compound & system & functional & remark & result \\
\hline
Si–Si bond cleavage in the silicon cluster model SiH$_{2}$(OH)-SiH$_{3}$ by HF$_{2}$⁻ in the presence of NH$_{4}$⁺ in aqueous solution & 1 M pre-complexed etchant, +3 explicit H2O, associative route & ωB97M-V/SMD//B3LYP-D4 & this method missed its lab check & electronic energy of the 4th TS (H is transferred) minus the sum of the electronic energies of the isolated reactants -7.4 kJ/mol; product complex (PC) electronic energy relative to infinitely separated reactants -168.5 kJ/mol \\
Si–N bond cleavage by aqueous NH$_{2}$O⁻ in the silicon nitride cluster model Si(NHSiH$_{3}$)$_{3}$-NH$_{2}$ & associative pathway, 3 additional explicit waters, etchant concentration 1 mol/L & ωB97M-V/SMD//B3LYP-D4 & this method missed its lab check & ΔE$_{elec}$ of TS4 (Si–N cleavage) vs. separated reactants -45.3 kJ/mol \\
the aqueous cleavage of the Ti-O bond of Ti(OH)2F-OTi(OH)3 (a cluster model of TiO2) by H2O2 (keeping its O-O bond) & 3 further explicit waters, etchant at 1 mol/L, a path on which the metal first binds the new group & ωB97M-V/SMD//B3LYP-D4 & this method missed its lab check; includes the metal's uptake of water; the metal may hold too few waters; forms with a further bridge, which can be much lower, were left out & ΔE$_{elec}$ of TS4 (Ti–O cleavage) vs. separated reactants -92.4 kJ/mol \\